{"compound": "MnReB4", "space_group": "Pmma", "system": "(102) slab", "method": "r2SCAN meta-GGA", "surface energy σ [J m-2]": 3.14}
{"compound": "TiSi39C40", "space_group": "Cm", "system": "(010) slab", "method": "r2SCAN meta-GGA", "VBM depth below vacuum [eV]": 5.72}
{"compound": "scheelite-type zirconium germanate", "method": "r2SCAN, without spin-orbit coupling, averaged at 300 K, over all directions", "average hole effective mass [m₀]": 3.29}
{"compound": "Al16HfLa47", "space_group": "I4/mmm", "method": "r2SCAN meta-GGA", "magnetization M [μB/atom]": 0.00}
{"compound": "PdRb2Cs2Te2Cl2", "space_group": "Cmmm", "system": "(010) slab", "method": "r2SCAN+rVV10", "surface energy σ [J m-2]": 0.40}
{"compound": "Pt5RhY2", "space_group": "P-3m1", "method": "r2SCAN meta-GGA", "bulk modulus [GPa]": 183}
{"compound": "Al2ZnNb", "space_group": "I4/mmm", "method": "r2SCAN meta-GGA", "magnetization M [μB/atom]": 0.00}
{"compound": "ZrNi4Cu", "space_group": "F-43m", "method": "r2SCAN meta-GGA", "magnetization M [μB/atom]": 0.00}
{"compound": "LiSc12(NH)(NH2)5F30", "space_group": "P1", "method": "r2SCAN meta-GGA", "atomic volume [Å³ per atom]": 12.2}
{"compound": "ZnTe", "space_group": "F-43m", "system": "(210) surface, slab: large", "method": "the study of adsorption in HSE06 (starting from r2SCAN+rVV10's structures)", "adsorption energy E_ads of CO calculated with the HSE06 hybrid functional [eV]": -0.18}
{"compound": "PdCa2C6", "space_group": "P-3m1", "method": "r2SCAN meta-GGA", "shear modulus G [GPa]": 71, "E [GPa]": 176}
{"compound": "NbSr2TlO6", "space_group": "P2_1/c", "system": "neutral O vacancy (V_O), O-rich conditions", "method": "r2SCAN meta-GGA", "formation enthalpy [eV]": 2.68}
{"compound": "GeIrO4", "space_group": "P2/m", "method": "r2SCAN meta-GGA", "highest magnetic moment on any atom [Bohr magnetons]": 0.52, "magnetisation μ_0M [T]": 0.00, "energy of the lowest non-ferromagnetic order relative to the ferromagnetic state [meV per magnetic atom]": -3}
{"compound": "FeNi2Zn", "space_group": "I4/mmm", "method": "r2SCAN meta-GGA", "atomic volume [Å³ per atom]": 11.4}
{"compound": "Zr10Ba2Sb2N5", "space_group": "I-4m2", "method": "r2SCAN meta-GGA", "bulk modulus [GPa]": 78}
{"compound": "AlTaO4", "space_group": "C2/m", "method": "r2SCAN meta-GGA", "⟨γ⟩_Wulff [J m-2]": 1.01, "percentage of total facet area from the dominant form in the equilibrium morphology [%]": 33, "ECS flatness": 1.09, "elongation of the equilibrium crystal shape": 1.04, "sphericity (Wulff construction)": 0.85, "formation energy of a 5-nanometer particle [eV atom⁻¹]": -3.097}
{"compound": "Ge3As2Te6", "space_group": "R-3m", "method": "HSE06 hybrid DFT", "calculated minimum vertical gap between the valence and conduction bands [eV]": 0.44}
{"compound": "Mo4SbTe7", "space_group": "C2/m", "method": "r2SCAN+rVV10", "magnetization M [μB/atom]": 0.00}
{"compound": "Be13C5N2", "space_group": "C2", "system": "B incorporated on the C sublattice (B_C)", "method": "the study of a defect (r2SCAN, against HSE06's band edges)", "energy of formation of the defect with the Fermi energy at the gap centre, in the growth limit that favours it [eV]": 0.90}
{"compound": "SnFeNb", "space_group": "F-43m", "system": "(111) slab", "method": "r2SCAN meta-GGA", "surface energy σ [J m-2]": 1.91}
{"compound": "Cu2LaKSb2S6", "space_group": "Pmn2_1", "method": "r2SCAN+rVV10", "bulk modulus [GPa]": 37}
{"compound": "BiBaTlTeO6", "space_group": "P4/nmm", "system": "(001) slab", "method": "r2SCAN+rVV10", "VBM depth below vacuum [eV]": 5.79}
{"compound": "Be2BO3F", "space_group": "Pbca", "system": "(010) slab", "method": "r2SCAN meta-GGA", "surface energy σ [J m-2]": 0.79}
{"compound": "Ca4ScGaAl2O10", "space_group": "P21/c", "system": "(100) surface", "method": "r2SCAN meta-GGA", "VBM depth below vacuum [eV]": 6.04}
{"compound": "NiHf2S4", "space_group": "P-1", "method": "r2SCAN meta-GGA", "magnetization M [μB/atom]": 0.00}
{"compound": "Ga2TlN3", "space_group": "Cmc2_1", "method": "r2SCAN meta-GGA", "atomic volume [Å³ per atom]": 13.1}
{"compound": "SnK2F4", "space_group": "Cc", "method": "r2SCAN meta-GGA", "bulk modulus [GPa]": 23}
{"compound": "IrTi2", "space_group": "I4/mmm", "system": "(101) slab", "method": "r2SCAN meta-GGA", "surface energy σ [J m-2]": 2.56}
{"compound": "4H-tin disulfide", "method": "r2SCAN+rVV10", "atomic volume [Å³ per atom]": 23.1}
{"compound": "ZrK2Ge2O7", "space_group": "C2/c", "method": "r2SCAN+rVV10", "formation energy per atom [eV atom⁻¹]": -2.47}
{"compound": "ReV8RuCu6O32", "space_group": "C2/m", "method": "r2SCAN+U+rVV10", "remark": "the magnetic order is undecided", "magnetization M [μB/atom]": 0.02}
{"compound": "MgSeO4·3H2O", "space_group": "P2_13", "method": "r2SCAN meta-GGA", "remark": "with most of the surface rearranged", "⟨γ⟩_Wulff [J m-2]": 0.14, "percentage of total facet area from the dominant form in the equilibrium morphology [%]": 100, "ECS flatness": 1, "elongation of the equilibrium crystal shape": 1, "sphericity (Wulff construction)": 0.81, "formation energy of a 5-nanometer particle [eV atom⁻¹]": -1.238}